First-principles data

EAM (force field) gives Fe3Co2Ni intermetallic (space group P4/mmm) (+3.6% shear deformation between [100] and [001]) a ΔE vs. the undeformed cell of 5.566 meV/atom and a shearing stress of 4.334 GPa. GW (G0W0@PBE) gives RbOH (space group P21/m) (+1.5% biaxial strain in the (010) plane, other dimensions held) a calculated minimum vertical band gap of 5.773 eV. DFT (PBEsol) predicts that ScTaO4 (space group P-4m2) has a lattice parameter a of 3.486 angstrom, a c lattice constant of 5.147 angstrom, a crystal density of 7.698 g/cm^3 and a mean nearest-neighbour (NN) spacing of 2.015 angstrom. DFT (PBE) gives ordered Hf0.5Ti0.5 (space group Pm-3m) a calculated Eg of 0.0 eV. CHGNet 0.3.0 (machine-learned potential) gives TiSiO4 (space group C2) (+1% (001) biaxial strain) a mean atomic volume of 21 Å³/atom. vdW-DF-C09 gives Ge2In2STe4 (space group R3m) (with the lattice vectors of Ge2Bi2STe4) a DOS within ~0.2 eV of EF of 0.309 states/eV per atom. DFT (PBEsol) predicts that ordered SrZr0.5Ti0.5O3 (space group P4/mbm) has a conduction-band effective mass of 0.65 m_0. DFT (PBE) predicts that ordered Na0.5Li0.5Ta0.5Nb0.5O3 (space group C2) (under uniaxial strain of -0.5% in the [001] direction) (remark: doubtful) has a conduction-band effective mass of 3.17 m_0.